DFT results

corundum-type diindium trioxide, wavelength: 320
functional: HSE06 with independent particles
linear absorption coefficient at a wavelength of 320 nm from HSE06 hybrid-functional bands: 7.70 per μm
ε∞ (HSE06-IPA): 3.85
HSE06 Abbe number: 22.2
observed: In2O3 (bixbyite, Ia-3): electronic permittivity = 4.6